Ga₄Al₄Te₃SeS₄ (No. 156), [112̄0] axis strained by -4.5%, remaining dimensions unchanged; SevenNet-0+D3(BJ) (machine-learned potential); strain energy: 8.934 meV atom⁻¹; uniaxial tensile stress (negative in compression): -2.610 GPa
NaLiZnS₂ (No. 156), biaxially strained by +0.75% in the (0001) plane; PET-OMat-S (machine-learned potential); strain energy: 0.704 meV atom⁻¹; average in-plane stress (tensile positive): 0.793 GPa
ordered Ba₀.₈Ca₀.₂Te (No. 166), biaxially strained by +1.5% in the (0001) plane; PET-OMat-S (machine-learned potential); strain energy: 2.642 meV atom⁻¹; average in-plane stress (tensile positive): 0.663 GPa
TiW₂AlC₂ (No. 194), (0001) biaxial strain, ε∥ = +3%, ε⊥ = 0; SevenNet-l3i5 (machine-learned potential); strain energy: 30.68 meV atom⁻¹; average in-plane stress (tensile positive): 12.47 GPa
Cs₂CoSeSF (No. 8), -1% strain applied along the [112̄0] axis; DFT-r2SCAN; strain energy: 0.561 meV atom⁻¹; uniaxial tensile stress (negative in compression): -0.770 GPa
TaMo₁₅ (No. 221), biaxially strained by +0.5% in the (001) plane; EAM (force field); strain energy: 1.177 meV atom⁻¹; average in-plane stress (tensile positive): 2.388 GPa
rhombohedral BiAlO3 (R3c), -1% biaxial strain in the (10-10) plane; DFT-r2SCAN; strain energy: 2.061 meV atom⁻¹; average in-plane stress (tensile positive): -2.695 GPa
Ru₂Nb₂C₃ (No. 12), (010) biaxial strain, ε∥ = +2%, ε⊥ = 0; PET-OMat-S (machine-learned potential); strain energy: 11.28 meV atom⁻¹; average in-plane stress (tensile positive): 7.131 GPa
Nb3Ru (Cmcm), +1% biaxial strain in the (001) plane; PET-OMAD-S (machine-learned potential); strain energy: 2.547 meV atom⁻¹; average in-plane stress (tensile positive): 2.477 GPa
Ga₇P₅Sb₂ (No. 160), biaxially strained by +1.5% in the (101̄0) plane; OFR2; strain energy: 4.576 meV atom⁻¹; average in-plane stress (tensile positive): 2.386 GPa
CaCu₂O₃ (No. 59), +3% strain applied along the [100] axis; PET-OMAD-S (machine-learned potential); strain energy: 4.632 meV atom⁻¹; uniaxial tensile stress (negative in compression): 4.058 GPa
paramelaconite (Cu₄O₃), +0.75% strain applied along the [100] axis; MACE-MPA-0 (machine-learned potential); strain energy: 0.187 meV atom⁻¹; uniaxial tensile stress (negative in compression): 0.647 GPa